Computed values

Task: estimate the HSE06 on r²SCAN geometries result for an O atom (bonded to 3 In and 1 Zn at 2.10 to 2.38 Å) in amorphous 3:1:2 indium-gallium-zinc oxide (defect-free, quenched sample 4) (remark: such values missed their lab check; a learned potential made the glass).
Answer: nuclear quadrupole coupling constant C_Q of ¹⁷O 3.65 MHz

Q: What does HSE06 on r²SCAN geometries give for an O atom (bonded to 1 In, 1 Ga and 1 Zn at 1.85 to 2.07 Å) in amorphous InGaZnO4 (cooled at 270 K/ps) (defect-free, quenched sample 3) (remark: such values missed their lab check; a learned potential made the glass)?
A: The nuclear quadrupole coupling constant C_Q of ¹⁷O is 4.98 MHz.

Task: estimate the DFT-r2SCAN result for an O atom (bonded to 2 In and 1 Zn at 1.98 to 2.06 Å) in amorphous 2:2:1 indium-gallium-zinc oxide (defect-free, quenched sample 2) (remark: such values missed their lab check; a learned potential made the glass).
Answer: nuclear quadrupole coupling constant C_Q of ¹⁷O 5.26 MHz and electric field gradient asymmetry parameter 0.17

Task: estimate the HSE06 on r²SCAN geometries result for an O atom (bonded to 1 In and 3 Zn; 2.49 Å from the defect) at interstitial H (charge +1; as a hydroxyl; nearest metals Zn at 2.5 Å, In at 2.6 Å, In at 2.6 Å, Zn at 2.6 Å and Zn at 2.9 Å) in amorphous indium-zinc oxide (1:1 In:Zn) (remark: such values missed their lab check; a learned potential made the glass; includes a lasting rearrangement of the glass).
Answer: nuclear quadrupole coupling constant C_Q of ¹⁷O -2.58 MHz

Task: estimate the r²SCAN with semicore states result for an O atom (bonded to 3 In and 1 Zn at 2.01 to 2.34 Å) in amorphous indium-zinc oxide (5:1 In:Zn) (defect-free, quenched sample 2) (remark: such values missed their lab check; a learned potential made the glass).
Answer: nuclear quadrupole coupling constant C_Q of ¹⁷O 1.97 MHz

Task: estimate the LAK on r²SCAN geometries result for an O atom (bonded to 1 In and 2 Ga at 1.90 to 2.21 Å) in amorphous In-Ga-Zn oxide (In:Ga:Zn = 3:2:1) (defect-free, quenched sample 2) (remark: such values missed their lab check; a learned potential made the glass).
Answer: nuclear quadrupole coupling constant C_Q of ¹⁷O 5.80 MHz

Task: estimate the DFT-r2SCAN result for an O atom (bonded to 4 In; 2.67 Å from the defect) at interstitial H (charge -1; as H on metal; nearest metals In at 1.9 Å, In at 2.1 Å, In at 2.9 Å, In at 3.2 Å and In at 3.7 Å) in amorphous 3:1:1 indium-gallium-zinc oxide (remark: such values missed their lab check; a learned potential made the glass; usually not the lowest form at this charge; includes a lasting rearrangement of the glass).
Answer: nuclear quadrupole coupling constant C_Q of ¹⁷O -1.02 MHz and electric field gradient asymmetry parameter 0.56

Task: estimate the DFT-r2SCAN result for an O atom (bonded to 2 In and 2 Ga; 2.39 Å from the defect) at an O vacancy (charge 0; the missing O was bonded to 1 In, 1 Ga and 2 Zn; nearest metals Ga at 1.5 Å, Zn at 1.5 Å, Zn at 2.3 Å, In at 2.7 Å and Ga at 3.4 Å) in amorphous 1:3:2 indium-gallium-zinc oxide (remark: such values missed their lab check; a learned potential made the glass).
Answer: nuclear quadrupole coupling constant C_Q of ¹⁷O 1.91 MHz and electric field gradient asymmetry parameter 0.79

Task: estimate the HSE06 on r²SCAN geometries result for an O atom (bonded to 2 In and 2 Zn; 3.15 Å from the defect) at an O vacancy (charge 0; the missing O was bonded to 1 In, 1 Ga and 2 Zn; nearest metals Ga at 1.6 Å, In at 1.7 Å, Zn at 2.4 Å, Zn at 2.5 Å and Zn at 3.5 Å) in amorphous 4:1:1 indium-gallium-zinc oxide (remark: such values missed their lab check; a learned potential made the glass).
Answer: nuclear quadrupole coupling constant C_Q of ¹⁷O -1.79 MHz

Task: estimate the HSE06 on r²SCAN geometries result for an O atom (bonded to 3 In and 1 Zn; 3.43 Å from the defect) at interstitial H (charge -1; as H on metal; nearest metals In at 1.9 Å, In at 1.9 Å, In at 2.4 Å, Zn at 2.7 Å and In at 3.0 Å) in amorphous 10:1:1 indium-gallium-zinc oxide (remark: such values missed their lab check; a learned potential made the glass; usually not the lowest form at this charge).
Answer: nuclear quadrupole coupling constant C_Q of ¹⁷O 1.47 MHz

Task: estimate the DFT-r2SCAN result for an O atom (bonded to 2 In and 1 Ga; 3.74 Å from the defect) at interstitial H (charge -1; as a hydroxyl; nearest metals Ga at 2.5 Å, In at 2.7 Å, Ga at 2.8 Å, In at 3.1 Å and Ga at 3.3 Å) in amorphous indium-gallium oxide (1:1 In:Ga) (remark: such values missed their lab check; a learned potential made the glass; it may ionize in a larger cell; metals trap two of the electrons, and in HSE06 such forms are almost never as stable as charge +1; includes a lasting rearrangement of the glass).
Answer: nuclear quadrupole coupling constant C_Q of ¹⁷O 5.35 MHz and electric field gradient asymmetry parameter 0.20

Q: What does HSE06 on r²SCAN geometries give for an O atom (neighbours In at 2.05 Å (which has 4 O), Zn at 2.12 Å (4 O), Zn at 2.14 Å (5 O), Zn at 2.19 Å (5 O); 2.74 Å from the defect) at an O vacancy (charge 0; the missing O was bonded to 1 In and 3 Zn; nearest metals In at 1.7 Å, Zn at 1.8 Å, Zn at 1.9 Å, Zn at 2.3 Å and Zn at 3.4 Å) in amorphous indium-zinc oxide (1:3 In:Zn) (remark: such values missed their lab check; a learned potential made the glass; the sign means little, as η is near 1)?
A: The nuclear quadrupole coupling constant C_Q of ¹⁷O is -3.35 MHz and the electric field gradient asymmetry parameter is 0.93.

Q: What does DFT-r2SCAN give for an O atom (bonded to 4 In; 3.07 Å from the defect) at interstitial H (charge -1; as H on metal; nearest metals Zn at 1.5 Å, Ga at 2.1 Å, In at 2.6 Å, In at 3.2 Å and Ga at 3.5 Å) in amorphous 2:1:1 indium-gallium-zinc oxide (remark: such values missed their lab check; a learned potential made the glass; usually not the lowest form at this charge)?
A: The nuclear quadrupole coupling constant C_Q of ¹⁷O is 2.40 MHz and the electric field gradient asymmetry parameter is 0.89.

Q: What does DFT-r2SCAN give for an O atom (bonded to 2 In and 1 Ga at 1.88 to 2.20 Å) in amorphous indium-gallium oxide (1:5 In:Ga) (defect-free, quenched sample 2) (remark: such values missed their lab check; a learned potential made the glass)?
A: The nuclear quadrupole coupling constant C_Q of ¹⁷O is 5.46 MHz and the electric field gradient asymmetry parameter is 0.41.

Q: What does LAK on r²SCAN geometries give for an O atom (bonded to 3 In and 1 Ga; 2.57 Å from the defect) at an O vacancy holding two H (charge 0; as two H on metals; the missing O was bonded to 4 In; nearest metals In at 2.1 Å, In at 2.2 Å, In at 2.6 Å, In at 2.6 Å and In at 3.5 Å) in amorphous indium-gallium oxide (2:1 In:Ga) (remark: such values missed their lab check; a learned potential made the glass)?
A: The nuclear quadrupole coupling constant C_Q of ¹⁷O is 2.17 MHz.

Task: estimate the DFT-r2SCAN result for an O atom (bonded to 1 Ga and 3 Zn; 3.98 Å from the defect) at interstitial H (charge -1; as a hydroxyl; nearest metals Ga at 2.4 Å, Zn at 2.6 Å, In at 2.7 Å, In at 2.7 Å and Zn at 3.0 Å) in amorphous 1:3:6 indium-gallium-zinc oxide (remark: such values missed their lab check; a learned potential made the glass; metals trap two of the electrons, and in HSE06 such forms are almost never as stable as charge +1).
Answer: nuclear quadrupole coupling constant C_Q of ¹⁷O -2.32 MHz and electric field gradient asymmetry parameter 0.82

Task: estimate the LAK on r²SCAN geometries result for an O atom (bonded to 1 In and 2 Ga; 2.94 Å from the defect) at interstitial H (charge -1; as a hydroxyl; nearest metals Ga at 2.4 Å, Ga at 2.5 Å, In at 2.7 Å, Ga at 2.8 Å and In at 3.0 Å) in amorphous indium-gallium oxide (3:1 In:Ga) (remark: such values missed their lab check; a learned potential made the glass; it may ionize in a larger cell; metals trap two of the electrons, and in HSE06 such forms are almost never as stable as charge +1; includes a lasting rearrangement of the glass).
Answer: nuclear quadrupole coupling constant C_Q of ¹⁷O 4.89 MHz

Q: What does HSE06 on r²SCAN geometries give for an O atom (bonded to 1 In and 2 Ga; 3.72 Å from the defect) at an O vacancy holding one H (charge +1; as H on metal; the missing O was bonded to 1 In and 2 Ga; nearest metals Ga at 1.8 Å, In at 2.2 Å, Ga at 2.9 Å, Ga at 3.4 Å and Ga at 3.6 Å) in amorphous 2:3:1 indium-gallium-zinc oxide (remark: such values missed their lab check; a learned potential made the glass; includes a lasting rearrangement of the glass)?
A: The nuclear quadrupole coupling constant C_Q of ¹⁷O is 5.10 MHz.

Q: What does HSE06 on r²SCAN geometries give for an O atom (bonded to 2 Ga and 1 Zn; 3.11 Å from the defect) at interstitial H (charge -1; as H on metal; nearest metals Zn at 1.6 Å, Zn at 1.8 Å, In at 2.9 Å, Zn at 3.0 Å and In at 3.3 Å) in amorphous 1:1:4 indium-gallium-zinc oxide (remark: such values missed their lab check; a learned potential made the glass; usually not the lowest form at this charge)?
A: The nuclear quadrupole coupling constant C_Q of ¹⁷O is 4.92 MHz.

Q: What does HSE06 on r²SCAN geometries give for an O atom (bonded to 1 In and 3 Zn; 3.22 Å from the defect) at an O vacancy holding one H (charge +1; as H on metal; the missing O was bonded to 1 In and 2 Zn; nearest metals Zn at 1.9 Å, In at 2.0 Å, Zn at 2.0 Å, In at 3.2 Å and Zn at 3.3 Å) in amorphous indium-zinc oxide (1:2 In:Zn) (remark: such values missed their lab check; a learned potential made the glass)?
A: The nuclear quadrupole coupling constant C_Q of ¹⁷O is -1.88 MHz.

Task: estimate the r²SCAN with semicore states result for an O atom (bonded to 2 In and 1 Ga at 1.86 to 2.13 Å) in amorphous 4:2:3 indium-gallium-zinc oxide (defect-free, quenched sample 5) (remark: such values missed their lab check; a learned potential made the glass).
Answer: nuclear quadrupole coupling constant C_Q of ¹⁷O 4.93 MHz

Task: estimate the LAK on r²SCAN geometries result for an O atom (bonded to 2 In and 1 Ga at 1.86 to 2.21 Å) in amorphous 5:1:6 indium-gallium-zinc oxide (defect-free, quenched sample 3) (remark: such values missed their lab check; a learned potential made the glass).
Answer: nuclear quadrupole coupling constant C_Q of ¹⁷O 2.56 MHz

Task: estimate the DFT-r2SCAN result for an O atom (bonded to 3 In and 1 Zn at 2.09 to 2.30 Å) in amorphous 5:1:3 indium-gallium-zinc oxide (defect-free, quenched sample 2) (remark: such values missed their lab check; a learned potential made the glass).
Answer: nuclear quadrupole coupling constant C_Q of ¹⁷O 3.71 MHz and electric field gradient asymmetry parameter 0.54